We ran r²SCAN on GaAl6As7 (I-4m2) and found that its a-axis lattice constant is 4.017 Å and its cell parameter along the c axis is 39.68 Å.
We ran GGA-PBEsol on monoclinic Mg₂Se₃TeZn₂ (Cm) and found that its lowest q = 0 optical phonon frequency ν_opt (minus sign if imaginary) is 45.36 cm⁻¹.
When a neutral C interstitial in hexagonal C₂InSiZr₄ (P6̄m2) (32-atom supercell, referenced to the pure elements) is calculated with rev-vdW-DF2 (remark: doubtful: it includes the strain energy of another functional's geometry), the ΔEf is 0.53 eV.
We ran rev-vdW-DF2 on an ultrathin sheet of monoclinic H₂INa (P2₁/m) (3-layer) and found that its cleavage energy is 0.08 J/m².
When triclinic Hf₂PSSe (P1) is calculated with rev-vdW-DF2, the atomic volume is 21.0 A^3/atom.
We ran HSE on a (110)-oriented film of AlAuScZn (slab thickness of about 9 Å) and found that its calculated electronic band gap is 0.00 eV.
When a neutral Ti vacancy (14-fold site) in Ti4Fe5Al (P4/mmm) (40-atom cell, from the pure elements) is calculated with MACE-MPA-0 (machine-learned potential), the ΔEf is 3.86 eV.
We ran PBEsol+DMFT on orthorhombic Cu₂GeO₄ (Fddd) (remark: not the ground state) and found that its max. long-lived d moment (PM state) is 0.867 μB and its maximum short-time (τ = 0) d-shell moment is 0.944 μB.
When the (100) surface plane of tetragonal Mg₂RhZr (I4/mmm) (slab thickness = 8.6 Å) is calculated with HSE, the calculated electronic band gap is 0.00 eV.
When SrRuO3 (R-3m) is calculated with GGA-PBEsol, the density of states N(E) averaged over approximately EF ± 0.4 eV is 0.595 states/eV per atom.
We ran HSE on a Ti-on-Sc substitution (12-fold site) in monoclinic Pd₄Sc₅Si₆ (C2/m) (1 of 10 replaced) and found that its ΔE_sub is 0.69 eV.
We ran LDA on the (010) surface plane of orthorhombic MgSe₄TeZn₄ (Imm2) (slab thickness = 8.2 Å) (remark: doubtful: it includes the strain energy of another functional's geometry) and found that its specific surface energy is 0.55 J/m².
We ran HSE on a Ga-on-Hf substitution in monoclinic hafnium disilicide (C2/c) (1 of 10 replaced) and found that its ΔE_sub is 4.32 eV.
We ran TM on Na substituting for Mg in Mg2Sc3MnS8 (R-3m) (1 in 4) and found that its density of states N(E) averaged over approximately EF ± 0.4 eV is 0.098 states/eV per atom, its spin polarisation near the Fermi level is 95.84 %, its total spin moment ms of the cell is 7 μB and its highest spin magnetic moment among all atomic sites is 3.737 μB.
We ran r²SCAN on a Zr-on-Sr substitution (9-fold site) in orthorhombic MgSr₅Zn₂ (Fmmm) (1 of 20 replaced) and found that its ΔE_sub is 1.48 eV.
We ran r²SCAN on the (001) surface plane of orthorhombic MgPdY (Pnma) (slab thickness = 12.8 Å) and found that its specific surface energy is 1.23 J/m².